In3GaO6 in R-3, R-3 order with 12% unlike pairs by r2SCAN+D3(BJ)-ATM => formation energy -1.9 eV per atom
orthorhombic strontium hydride by PBEsol => lowest q = 0 optical phonon frequency ν_opt (minus sign if imaginary) 80.54 cm⁻¹, orientationally averaged electronic relative permittivity εr,∞ 4.329, directionally averaged long-wavelength refractive index 2.080